First-principles data

MACE-MPA-0 (machine-learned potential) run on Sr2TaO4 (strontium tantalum oxide) [#139], (100) slab, 6.0 Å film finished: surface energy per unit area = 0.74 J/m²
PBEsol run on Hf-Fe-Sn compound HfFe6Sn6 [#191], (10-11) slab, 8.1 Å film (remark: not the ground state) finished: surface energy per unit area = 1.23 J/m²
PBEsol run on Hf2CSi [P63/mmc], (11-20) surface, 4.9 Å film finished: surface energy per unit area = 2.52 J/m²
PBEsol run on Hf3Zr2C5 (hafnium zirconium carbide) [#139], (110) slab, 4.6 Å film finished: surface energy per unit area = 2.00 J/m²
PET-OMat-S (machine-learned potential) run on Co-Pt-Cu compound CoPt2Cu [#123], (110) slab, 3.8 Å film finished: surface energy per unit area = 1.99 J/m²
r2SCAN+SOC run on Au-Cu-Sn compound Au2CuSn3 [#12], (100) slab, 6.5 Å film (remark: doubtful: it includes the strain energy of another functional's geometry) finished: surface energy per unit area = 0.87 J/m²
r2SCAN run on Ca4SnP [P4/mmm], (101) surface, 8.2 Å film finished: surface energy per unit area = 0.52 J/m²
HSE06 run on Y2HfGa2 [P4/mbm], (100) surface, 14.5 Å film (remark: doubtful: it includes the strain energy of another functional's geometry) finished: surface energy per unit area = 1.78 J/m²
PET-OMAD-S (machine-learned potential) run on TiTa2NbC4 [P4mm], (110) surface, 8.8 Å film finished: surface energy per unit area = 1.67 J/m²
SevenNet-0 (machine-learned potential) run on W-Mn compound W4Mn [#87], (100) slab, 3.4 Å film finished: surface energy per unit area = 3.30 J/m²
r2SCAN+D4 run on CdZn2Te3 [Imm2], (010) surface, 6.6 Å film finished: surface energy per unit area = 0.41 J/m²
PBEsol run on Rh2ZnGe (rhodium zinc germanide) [#225], (110) slab, 6.3 Å film finished: surface energy per unit area = 1.46 J/m²